First-principles data

| Formula | Space group | Case | Theory | Remark | Result |
|---|---|---|---|---|---|
| gaseous PdCl2(PMe3) | - | name: dichloro(trimethylphosphine)palladium | binary-encounter-Bethe (BEB) theory on G0W0 levels//ωB97X-D3(BJ) | not checked against measurements | Maxwell-averaged electron ionisation rate coefficient ⟨σv⟩ at T<sub>e</sub> = 2 eV 8.6e-16 m³/s; Maxwell-averaged electron ionisation rate coefficient ⟨σv⟩ at T<sub>e</sub> = 3 eV 6.5e-15 m³/s; Maxwell-averaged electron ionisation rate coefficient ⟨σv⟩ at T<sub>e</sub> = 5 eV 4e-14 m³/s; Maxwell-averaged electron ionisation rate coefficient ⟨σv⟩ at T<sub>e</sub> = 10 eV 2e-13 m³/s |
| Ti<sub>2</sub>CN | I4<sub>1</sub>/amd | Cl<sub>i</sub> center, another low site, Cl takes a site of N and pushes that atom out, Cl next to 6 Ti and 7 C and 4 N, one N atom moved from its own site to a site of C, host C displaced off the lattice sites, 0.03 Å from the nearest ideal N site | r²SCAN+rVV10 on rescaled r²SCAN geometries | not checked against measurements; the lowest interstitial has a host atom off its site, which may take a high barrier to reach; the small cell strains the interstitial, raising its energy | energy relative to r2SCAN's most stable site (Cl next to 6 Ti, 8 N and 1 C, host C displaced off the lattice sites), without zero-point energy 0.12 eV |
| hexagonal La<sub>2</sub>O<sub>3</sub>(0001) hydroxylated to 10.0 OH groups per nm² | - | band of the bend of OH bonded to Hf and two La (the highest in wavenumber of 4 such; one mode per cell) at the reacting site before the step O-HfCl3* + H2O → O-HfCl2(OH)* + HCl (earlier: HfCl4 binds at O-H and loses Cl as HCl), 1.2 nm² cell | rev-vdW-DF2 | not checked against measurements; one of several forms of this termination | out-of-plane IR intensity per cell 68 km/mol |
| MoC | P-6m2 | Ni<sub>Mo</sub> center | DFT-r2SCAN | not checked against measurements | heat of solution of nickel (references: bulk Ni and bulk Mo) 3.18 eV |
| the gas-phase dissociation TaF4(SMe) → TaF4 + SMe | - | - | CCSD(T)//ωB97X-D3(BJ) | not checked against measurements | bond dissociation energy D_0 3.29 eV |
| F-43m AlP host with germanium incorporated at 3.12% of the phosphorus lattice positions (7.6×10²⁰ cm⁻³) | - | periodic array of neutral dopants, at the undoped r2SCAN lattice, site symmetry -43m, no spin-orbit coupling | TASK on r²SCAN geometries | not checked against measurements; another form is close in energy, and other methods may prefer it; its carriers are neither clearly free nor bound | CBM energy of the doped crystal relative to the pristine CBM, after alignment at the host cores 0.032 eV; unfolded spectral weight of the conduction band minimum 99 %; Ge character of the CBM 1.2 %; difference in conduction band edge energy between spin channels (minority minus majority) 0.007 eV |
| amorphous indium gallium zinc oxide with an atomic ratio of In:Ga:Zn = 1:4:1 | - | O atom (bonded to 2 In and 2 Ga; to 2 In and 1 Ga without the defect; 3.46 Å from the defect) at an O vacancy holding two H (charge +2; as one H on metal and a hydroxyl; the missing O was bonded to 2 Ga and 1 Zn; nearest metals Ga at 1.8 Å, Ga at 1.9 Å, Zn at 2.6 Å, Ga at 2.9 Å and Ga at 3.7 Å) | DFT-r2SCAN | not checked against measurements; a learned potential made the glass; without the cell's charged background, about 0.2 eV higher per unit of positive charge; with the core hole its sign may differ | O 1s binding energy shift in the initial-state approximation, relative to the O mean in the pristine film 0.20 eV; initial-state contribution to the O 1s binding energy shift, referenced to the same atom with no defect present 0.63 eV |
| nitrogen vacancy with an added fluorine atom near the interface of Al<sub>2</sub>O<sub>3</sub> deposited on Al<sub>0.25</sub>Ga<sub>0.75</sub>N(0001) | - | 1.5 Å into the Al0.25Ga0.75N from interface 1, the Ga face, (0001), of Al0.25Ga0.75N against Al2O3 | DFT-HSE06 | one site in one model; a metastable level; this method missed its lab check | Fermi level position above the Al<sub>0.25</sub>Ga<sub>0.75</sub>N VBM where the stable charge state changes between +2 and +1 2.82 eV; Fermi level position above the Al<sub>0.25</sub>Ga<sub>0.75</sub>N VBM where the stable charge state changes between +1 and 0 2.16 eV |
| amorphous HfO2 with 6.7 OH per nm², after adsorbing 6.7 HCl per nm² | - | removal of one surface atom as HfCl4(g), 1.20 nm² cell | r²SCAN+rVV10 | not checked against measurements; a rebuilt layer, which a real surface needn't reach; an upper bound; one patch of a glass that a learned potential made | energy required for removal at the least strongly held site found, any ligands being taken from the surface 4.09 eV |
| wurtzite ZnO | - | Os<sub>Zn</sub> center, charge +1, spin 3/2, about Cs symmetry, nucleus: O with 4 Zn at 1.97 to 1.98 Å, 3.44 Å from the atom with the most spin | DFT-HSE06 | the ground state is unsure | ¹⁷O A-tensor eigenvalue of smallest magnitude -8.00 MHz; intermediate-magnitude principal value of the ¹⁷O hyperfine tensor -8.03 MHz; oxygen-17 hyperfine interaction tensor eigenvalue farthest from zero -12.2 MHz; core contribution to the ¹⁷O Fermi contact term 0.83 MHz |
| zero-bias MIM junction of FE ZrO<sub>2</sub>(001) (Pca2_1) with Ru(0001) on both sides | - | 8 cation planes thick, hcp Ru strained to fit the film, abrupt single-domain model, polarization counted from cubic fluorite, polarized from bottom to top, with one O moved from the film's outermost layer into the electrode at the bottom interface, one per 80 Å², neutral cell | PBEsol with a finer k-mesh on r²SCAN+rVV10 geometries | the same calculation in r2SCAN+rVV10 missed its lab check; the electrode is strained by up to 5.5% | energy cost of moving the O atom from the film into the electrode 3.78 eV |
| Al<sub>3</sub>Sc | Pm-3m | randomly distributed substitutional Re on Al sites, 12.0 per 100 lattice sites, or 16% of the Al sites | r²SCAN on PBEsol geometries | - | density of states at the Fermi level 0.41 states/(eV atom) |
| rhombohedral Bi<sub>2</sub>Te<sub>3</sub> | - | Er<sub>Bi</sub> center | DFT-HSE06 | - | closest erbium–tellurium distance, charge state 0 3.09 Å; Er off-site displacement, q = 0 0.17 Å |
| α-BeO | - | V<sub>O</sub> center, charge -2, atom: Be with 3 O at 1.72 to 2.24 Å and 3 Be at 2.03 to 2.23 Å, 1.2 Å from the defect | r²SCAN ΔSCF | such values missed their lab check, which had only other elements; functionals differ on Be's initial-state shifts | initial-state contribution to the Be 1s core-level shift relative to the perfect crystal -1.57 eV; final-state contribution to the Be 1s core-level shift relative to the perfect crystal -1.41 eV |
| freestanding (001)-oriented monoclinic Hf<sub>0.5</sub>Zr<sub>0.5</sub>O<sub>2</sub> (P21/c) thin film with a thickness of 6 cation layers | - | Hf and Zr in alternate planes, 2×1 cell, bare, doped with 1 La for Hf and 1 F for O per 53 Å² cell, dopants in the outermost cation layer at the face with the lower vacuum level before doping | r²SCAN+rVV10 | not checked against measurements | mean effective co-ordination number of lanthanum 4.0; average bond length d<sub>avg</sub> at the La site 2.321 Å; mean QTAIM charge of La 2.18 e; mean number of cations bound to F 2; average bond length d<sub>avg</sub> at the F site 2.370 Å; mean QTAIM charge of F -0.79 e |
| rutile SnO<sub>2</sub> | P4<sub>2</sub>/mnm | Pd<sub>Sn</sub> center, charge +1, spin 1/2, about C2v symmetry, nucleus: Sn with 6 O at 2.06 to 2.13 Å, 4.84 Å from the atom with the most spin | DD-PBE0 on HSE06 geometries | - | spin density integrated over the atom's Voronoi cell 0.000 electrons |
| 4H-SiC | P63mc | Hg on Si's site, 4H polytype, charge 0, spin 1, on the hexagonal site of Si, about Cs symmetry, nucleus: C with 3 Si at 1.84 to 1.85 Å and 1 Hg at 2.21 Å, with the most spin | DFT-HSE06 | - | ¹³C Fermi contact term a 17.2 MHz; ¹³C anisotropic hyperfine parameter b (A∥ = a + 2b) 19.3 MHz; spin density integrated over the atom's Voronoi cell 0.420 electrons; s-orbital spin population in the atom's PAW sphere 0.012 electrons; integrated p spin density inside the atomic PAW sphere 0.226 electrons |
| CoCp2 adsorbed on hydroxylated β-Ga2O3(010), with 5.8 terminal OH and 5.8 bridging OH per nm² | - | coverage 0.73 per nm², intact | ωB97M-V//r²SCAN+rVV10 | not checked against measurements | adsorption energy E<sub>ads</sub> (negative = exothermic) -0.94 eV |
| CoAl | Pm-3m | bromine diffusing interstitially | r²SCAN+rVV10 + harmonic transition-state theory on rescaled r²SCAN geometries and vibrations | not checked against measurements; run without spin, though r2SCAN would give the crystal moments; the small cell strains the interstitial, raising its energy; the small cell strains the saddle, raising its energy; most of the impurity would be trapped at vacancies, so a measured diffusivity would be lower | base-10 logarithm of the diffusivity D (m²/s) at 100 °C -13.8; base-10 logarithm of the diffusivity D (m²/s) at 400 °C -10.8; base-10 logarithm of the diffusivity D (m²/s) at 800 °C -9.4; apparent activation energy of the diffusion coefficient at 400 °C 0.50 eV; log₁₀ of the diffusivity prefactor in m²/s at 400 °C -7.1 |
| amorphous InGaZnO<sub>4</sub> cooled from the melt at 270 K/ps | - | In atom (neighbours O at 2.04, 2.06, 2.10, 2.11 and 2.31 Å; nearest metal Zn at 2.94 Å; 7.41 Å from the defect) at an O vacancy holding one H (charge 0; as H on metal; the missing O was bonded to 2 In and 2 Zn; nearest metals Zn at 1.7 Å, Zn at 1.8 Å, Ga at 2.7 Å, In at 2.7 Å and Ga at 3.3 Å) | DFT-r2SCAN | a learned potential made the glass; it may ionize in a larger cell; this form is never the stable one in HSE06 | s-orbital spin population in the atom's PAW sphere 0.002 electrons; p component of the local spin magnetization in the PAW sphere 0.001 electrons; d-projected spin population within the atomic PAW sphere 0.000 electrons |
| Nb4N3 | I4/mmm | - | DFT-r2SCAN | - | E<sub>f</sub> -1.14 eV atom⁻¹ |
| silicon (100) surface in the 2×1 reconstruction with one hydrogen atom at each end of every dimer | - | etch step (*Si)2(*SiH)CH + F2(g) → (*Si)(*SiH)CHF + *SiF (F2 breaking the C-Si back bond; C in place of the reacting Si atom), 1.18 nm² cell | r²SCAN+rVV10 | - | newly formed C–F bond distance in the product state 1.39 Å; newly formed Si–F bond distance in the product state 1.62 Å |
| Ni<sub>3</sub>Al | Pm-3m | L12 structure, in shear on (111) along [-1-12], other stresses relaxed | DFT-PBEsol | past the first instability in PBEsol | total magnetization per 4-atom cell under 17.5% shear strain 0.22 μ_B; total magnetization per 4-atom cell under 21% shear strain 0.00 μ_B; total magnetization per 4-atom cell under 24.5% shear strain 0.00 μ_B; total magnetization per 4-atom cell under 28% shear strain 0.00 μ_B; total magnetization per 4-atom cell under 31.5% shear strain 0.00 μ_B; total magnetization per 4-atom cell under 35% shear strain 0.00 μ_B |
| the reaction Al(CH3)2ClI* → Al(CH3)ClI* + CH3* on Al/Cu-terminated θ-CuAl2(101) | - | - | harmonic transition-state theory on r²SCAN+rVV10//rev-vdW-DF2 | the same calculation in rev-vdW-DF2 missed its lab check on barriers; an earlier saddle may be higher | log10 k<sub>fwd</sub> (s⁻¹) at 200 °C 4.2; log10 k<sub>fwd</sub> (s⁻¹) at 300 °C 5.7; log10 k<sub>fwd</sub> (s⁻¹) at 400 °C 6.8; common logarithm of the rate constant of the back reaction in s⁻¹ per site, at 300 °C and unit coverages 0.9 |
| solid Fe(C11H16BO2)(C5H5) (C11H16BO2 has SMILES CC1(C)OB([c-]2cccc2)OC1(C)C) | - | molecular crystal, space group P21/c, 4 formula units per primitive cell | r²SCAN+rVV10//rev-vdW-DF2 | the same calculation in rev-vdW-DF2 missed its lab check on differences between like compounds | ΔE<sub>sub</sub> (static, no vibrations) 128.0 kJ mol⁻¹; Δ<sub>sub</sub>H at 298 K (approximated by static Δ<sub>sub</sub>E − 2RT) 123.1 kJ mol⁻¹ |
| amorphous gallium-zinc oxide (1:5 Ga:Zn) | - | O atom (bonded to 1 Ga and 3 Zn at 1.82 to 2.07 Å), defect-free, quenched sample 5 | DFT-r2SCAN | such values missed their lab check; a learned potential made the glass | ¹⁷O quadrupole coupling C_Q (eQV_zz/h) -2.91 MHz; EFG asymmetry parameter η 0.68 |
| reactant complex of the gas-phase ligand exchange Ni(acac)2 + AlI3 → Ni(acac)I + Al(acac)I2 | - | triplet; acac: acetylacetonate | ωB97X-D3(BJ) | - | nickel–oxygen distance for the bond that the reaction cleaves 2.05 Å; Mayer bond order for the nickel–oxygen bond that undergoes cleavage in the reaction 0.77; aluminum–iodine distance for the bond that the reaction cleaves 2.53 Å; Mayer bond order for the aluminum–iodine bond that undergoes cleavage in the reaction 0.92; r_Ni–I (bond formed during the reaction) 2.67 Å; Mayer bond order (MBO) of the Ni–I bond created during the reaction 0.50 |
| Be-Hf co-doped wurtzite AlN with 12.5% Be and 12.5% Hf on the cation sites | - | stress-free, one quasi-random Al36Be6Hf6N48 cell, uniform polarization reversal through the layered hexagonal structure | DFT-r2SCAN | not checked against measurements | energy barrier to polarisation reversal, ΔE<sub>b</sub> 175.7 meV per formula unit; ΔE between final and initial polarization states, E<sub>final</sub> − E<sub>initial</sub>, with dopants kept on their original sites -3.6 meV per formula unit; c-axis spontaneous polarization, half the polarization change on switching 121.5 μC cm⁻² |
| amorphous indium gallium zinc oxide with an atomic ratio of In:Ga:Zn = 3:2:1 | - | In atom (with a share of the trapped electrons; neighbours O at 2.13, 2.21, 2.41 and 2.52 Å; nearest metal In at 2.87 Å; 5.37 Å from the defect) at interstitial H (charge -1; as a hydroxyl; nearest metals Ga at 2.3 Å, Zn at 2.6 Å, In at 2.7 Å, Ga at 2.7 Å and Ga at 3.0 Å) | DFT-r2SCAN | a learned potential made the glass; it may ionize in a larger cell; metals trap two of the electrons, and in HSE06 such forms are almost never as stable as charge +1 | change in atomic-sphere s occupancy Δn<sub>s</sub> (same atom, with the defect minus without) 0.15 |
| near-interface Si vacancy, ZrO<sub>2</sub>/SiO<sub>2</sub> on (001) Si | - | 7.2 Å into the Si from interface 1, the upper (001) face of Si against SiO2, at a site bonded to 4 Si | TASK | one site in one model; a nearby site is lower; a lower state of another sort isn't counted; the defect moves or rebonds away from this site; not converged with the cell's size; the same calculation in HSE06 missed its lab check | Hubbard U of the defect level, U_eff, with q = -1 as the middle charge state 0.44 eV |
| layered hexagonal (held flat) Al0.75Sc0.25N with Zn on 8.33% of the cation sites and Ti on 8.33% of the cation sites | - | stress-free, one quasi-random Al28Sc12Ti4Zn4N48 cell | DFT-PBEsol | the same calculation in HSE06 missed its lab check | calculated E<sub>gap</sub> (counting any defect levels) 0.82 eV |
| the reaction Ir(C2H4)2(acac)* → Ir(C2H4)(acac)* + C2H4* on Ir(211) precovered with 7.7 CO per nm² | - | 1.82 nm² cell, acac: acetylacetonate | harmonic transition-state theory on RPBE//rev-vdW-DF2 | DFT didn't follow the whole path; may be too fast, as any rise to the separated fragments isn't counted; the reactant is unbound in this method, so this means little | log10 k<sub>fwd</sub> (s⁻¹) at 200 °C -4.2; log10 k<sub>fwd</sub> (s⁻¹) at 300 °C -1.2; log10 k<sub>fwd</sub> (s⁻¹) at 400 °C 1.0 |